DFT results

Rb2Se5 (rubidium selenide) (C2/m, monoclinic), (010) face, 8.5 Å film by r2SCAN -> calculated bandgap 1.36 eV
iridium monoboride (IrB), (100)-oriented slab, about 8 Å thick, with Rh for the outermost Ir by PBEsol+DMFT -> maximum PM-phase persistent d-shell moment 0.094 μ_B, largest instantaneous d-electron local moment 1.251 μ_B, quasi-particle mass in units of the bare band mass 1.051
Bi2Sb2S3Se3, neutral Se vacancy (next to 3 Bi and 2 Sb) in a sheet, 30-atom cell by r2SCAN -> IP 5.28 eV
Pd4Cu3Ga intermetallic (I4/mmm, tetragonal), neutral Pd-on-Ga antisite, 32-atom cell by HSE06 -> density of electronic states g(E) within roughly 0.4 eV on either side of the Fermi level 0.198 states/eV per atom
Ti5Si (titanium silicide) (R32, rhombohedral), (10-10) face, 5.7 Å film by LDA (remark: doubtful: it includes the strain energy of another functional's geometry) -> E_surf 2.37 J m⁻²
SnGe (tin germanide) (Cm, monoclinic) by SOGGA -> density of electronic states g(E) within roughly 0.4 eV on either side of the Fermi level 0.162 states/eV per atom
Heusler HfCu2Al (Fm-3m, cubic), neutral Cu-on-Al antisite, 32-atom cell, from the pure elements by PET-OMat-S (machine-learned potential) -> E_form 0.59 eV
RuRh7 intermetallic (Fm-3m, cubic), neutral vacancy on the Rh sublattice (next to 12 Rh), 32-atom cell by HSE06 -> density of electronic states g(E) within roughly 0.4 eV on either side of the Fermi level 0.937 states/eV per atom
Ag2ClBr (Fmm2, orthorhombic) by HSE06 -> calculated bandgap 2.70 eV
Hf2Ni4ZnAl intermetallic (P-3m1, trigonal) by HSE06 -> density of electronic states g(E) within roughly 0.2 eV on either side of the Fermi level 0.515 states/eV per atom
Ba2SrIn2As4 (barium strontium indium arsenide) (C2/m, monoclinic), (010) face, 6.5 Å film by LDA (remark: doubtful: it includes the strain energy of another functional's geometry) -> E_surf 0.76 J m⁻²
(11-20) Ga4BAs3Sb2 surface (R3m, rhombohedral), 8.0 Å film by HISS -> calculated min. direct gap 1.572 eV
Sr2Ca2In2N (strontium calcium indium nitride) (I4_1/amd, tetragonal), (110) face, 3.6 Å film by r2SCAN -> mean nearest-neighbor separation 2.415 Å, distance between the top and bottom atomic planes of the slab 2.625 Å, minimum interatomic distance 2.217 Å
V6SiC3 (P2_1/m, monoclinic) by r²SCAN+SOC -> density of electronic states g(E) within roughly 0.4 eV on either side of the Fermi level 0.579 states/eV per atom
CaAuP (calcium gold phosphide) (P6_3/mmc, hexagonal), (11-20) face, 4.2 Å film by r2SCAN -> electron affinity 3.21 eV
SrAu2ZnSn intermetallic (I-4m2, tetragonal), (100) face, 11.0 Å film by r²SCAN+SOC -> density of electronic states g(E) within roughly 0.2 eV on either side of the Fermi level 0.447 states/eV per atom
Ti4Pt4GeSi3 (R3m), neutral Ti vacancy (site 1 of 4), 36-atom cell by PBEsol (remark: doubtful) -> M_tot per cell 0.134 μ_B, highest spin moment of any atom 0.011 μ_B
Ga5Al3N4P4 (Pm) by PBEsol -> calculated highest occupied to lowest unoccupied eigenvalue gap 0.000 eV
KO2Cl (Cmcm, orthorhombic), substitutional Se on the Cl site, 1 in 8 by SevenNet-0+D3(BJ) (machine-learned potential) -> energy of substitution -1.53 eV
BaPtP2 (barium platinum phosphide) (P2/m, monoclinic), substitutional Pd on the Pt site, 1 in 8 by HSE06 -> density of electronic states g(E) within roughly 0.4 eV on either side of the Fermi level 0.074 states/eV per atom
Au3InGaSb (gold indium gallium antimonide) (P2_1/m, monoclinic), (100) face, 7.7 Å film by PBEsol -> E_surf 0.80 J m⁻²
Pt2CuZn intermetallic (R-3m, rhombohedral) by PBEsol -> Debye temperature from elastic wave velocities 298.8 K
Au2AgZn intermetallic, (110)-oriented slab, about 10 Å thick by HSE03 (remark: doubtful) -> density of electronic states g(E) within roughly 0.2 eV on either side of the Fermi level 0.197 states/eV per atom
Ga5AlNP5 (Pm, monoclinic), substitutional In on the Ga site (site 4 of 5), 1 in 10 by SOGGA (remark: doubtful: it includes the strain energy of another functional's geometry) -> energy of substitution 0.64 eV
RbHoS2 (R-3m), (11-20) surface, 4.0 Å film by r2SCAN (remark: not the ground state) -> IP 5.39 eV
Cd2Sn2As3Sb (C2, monoclinic), substitutional P on the As site (site 1 of 2), 1 in 12 by HSE06 (remark: doubtful: it includes the strain energy of another functional's geometry) -> energy of substitution 0.08 eV
Cs2NiCl5 (cesium nickel chloride) (I4mm, tetragonal), (100) face, 7.2 Å film by HISS -> calculated bandgap 2.26 eV
Mg4Pd2GaAl intermetallic (P-6m2, hexagonal), (11-20) face, 10.9 Å film by r2SCAN -> density of electronic states g(E) within roughly 0.2 eV on either side of the Fermi level 0.489 states/eV per atom
Cu3Au-type Ni3In, substitutional Pt on the Ni site, 1 in 24 by optPBE-vdW -> density of electronic states g(E) within roughly 0.4 eV on either side of the Fermi level 1.116 states/eV per atom, degree of spin polarisation around EF -25.25 %, M_tot per cell 5.202 μ_B, highest spin moment of any atom 0.249 μ_B
copper(II) pyrovanadate (Cu2V2O7) (Fdd2, orthorhombic), (010) face, 10.2 Å film by HSE06 (remark: not the ground state) -> highest spin moment of any atom 0.773 μ_B
Au2CuAgS8 (P2) by TASK -> me* 0.34 m_0
trichromium silicide (Cr3Si) (Pm-3n, cubic), substitutional Nb on the Si site, 1 in 8 by r2SCAN -> energy of substitution 3.30 eV